Formula & System & Functional & Remark & Result \\
\hline
interstitial F in a non-crystalline In-Ga-Zn mixed oxide (In:Ga:Zn = 2:1:3 by moles of metal) & E$_{F}$ at the CBM, referenced to ½F$_{2}$ & HSE06 (relaxed in HSE06) & a learned potential made the glass; not checked against measurements & standard deviation of the formation energy over sites, charge state -1 0.22 eV \\
H at an interstitial site in amorphous In-Ga oxide (In:Ga = 1:2 at. ratio) & E$_{F}$ at the CBM, referenced to ½H$_{2}$ & HSE06 (relaxed in HSE06) & a learned potential made the glass; not checked against measurements & standard deviation of the formation energy over sites, charge state +1 0.28 eV; width (standard deviation) of the distribution of formation energies over sites for charge -1 (hydride centers only at -1) 0.29 eV \\
an O vacancy in amorphous In-Zn oxide (In:Zn = 1:5) & Fermi level at the conduction band minimum, against ½O2 & HISS & a learned potential made the glass; not checked against measurements; some of its traps are shallow in r2SCAN, and may ionise in a larger cell & standard deviation of the formation energy over sites, charge state 0 0.27 eV \\
Cl_O in amorphous In-Zn oxide (In:Zn = 2:1) & Fermi level at E$_{c}$, μ referenced to ½E[Cl$_{2}$] and ½E[O$_{2}$] & r²SCAN & a learned potential made the glass; not checked against measurements; some sites trap no further electrons & standard deviation of the formation energy over sites, charge state +1 0.30 eV \\
interstitial H in amorphous In-Ga-Zn oxide (In:Ga:Zn = 3:1:2) & Fermi level at the conduction band minimum, against ½H2 & r²SCAN & a learned potential made the glass; not checked against measurements & standard deviation of the formation energy over sites, charge state +1 0.21 eV; width (standard deviation) of the distribution of formation energies over sites for charge -1 (hydride centers only at -1) 0.34 eV \\
O vacancy with two H inside, in amorphous InGaZnO (cation ratio In:Ga:Zn = 3:2:1) & Fermi level at E$_{c}$, μ referenced to ½E[O$_{2}$] and ½E[H$_{2}$] & DD-PBE0 & a learned potential made the glass; not checked against measurements & standard deviation of the formation energy over sites, charge state +2 0.41 eV; standard deviation of the formation energy over sites, charge state 0 0.37 eV \\
Cl_O defect in melt-quenched amorphous InGaZnO$_{4}$ (quench rate: 270 K/ps) & Fermi level at E$_{c}$, μ referenced to ½E[Cl$_{2}$] and ½E[O$_{2}$] & DD-PBE0 & a learned potential made the glass; not checked against measurements; some of its traps are shallow in r2SCAN, and may ionise in a larger cell & standard deviation of the formation energy over sites, charge state -1 0.89 eV \\
an O vacancy holding two H in amorphous Ga-Zn oxide (Ga:Zn = 1:2) & Fermi level at the conduction band minimum, against ½O2 and ½H2 & r²SCAN & a learned potential made the glass; not checked against measurements & standard deviation of the formation energy over sites, charge state +2 0.57 eV; standard deviation of the formation energy over sites, charge state 0 0.39 eV \\